{"formula": "triclinic Cr₂Sr₃O₈", "sg": "P-1", "xc": "r2SCAN+U shifted to the HSE06 gap", "n∞": 2.02, "clamped-ion dielectric permittivity ε(∞)": 4.07, "optical constant n at 589 nm": 2.20, "static electronic birefringence": 0.045, "birefringence at 589 nm": 0.090, "absorption threshold for vertical transitions at α = 1 μm⁻¹ [eV]": 2.30}